Calculated properties

Fe6C3N2 (#166); PBEsol; single-crystal elastic constant C33: 384.4 GPa; single-crystal elastic constant C44: 104.7 GPa; VRH Poisson's ratio: 0.380; vL (polycrystal): 7.598 km/s; polycrystalline transverse sound velocity: 3.347 km/s; elastic Debye temperature θD: 543.1 K
Cd3ZnSTe3 (#160); PBEsol; single-crystal elastic constant C33: 80.33 GPa; single-crystal elastic constant C44: 13.99 GPa; 50th-percentile optical transition energy: 4.147 eV; VRH Poisson's ratio: 0.342; vL (polycrystal): 3.490 km/s; polycrystalline transverse sound velocity: 1.709 km/s